Within HSE06+D3, FeN3O3Br [P6_3mc, No. 186] (at 1 GPa) (remark: doubtful) is found to have an electron effective mass of 5.42 m_e.
Pb2NbIrO6 [Fm-3m, No. 225] was studied in BLYP (remark: without LO-TO splitting), where its highest zone-center phonon equals 729 cm-1.
Within GGA-PBEsol, PbSi4O9 [C2, No. 5] is found to have a bulk modulus of 142 GPa.
Sr3Ta2TiO9 [P-3m1] (-2.4% uniaxial strain along [11-20]) was studied in r²SCAN, where its volume equals 12.6 Å³/atom.